Simulation summary

MoAlZrN₃ (space group I4mm), S_N (next to 4 Al, 1 Mo and 1 Zr), 16.7% S doping by LAK → DOS near EF (about ±0.4 eV) 0.326 states/eV per atom
Zr3PtNi2Zn3 (space group P31m), neutral Ni vacancy, 27-atom cell by r2SCAN → DOS near EF (about ±0.4 eV) 0.672 states/eV per atom
ScHfMo4 (space group F-43m), Ta substituting for Mo, 1 in 16 by BLYP → DOS near EF (about ±0.4 eV) 0.891 states/eV per atom
CaLaPdCu (space group F-43m) by r2SCAN+SOC → DOS near EF (about ±0.4 eV) 0.613 states/eV per atom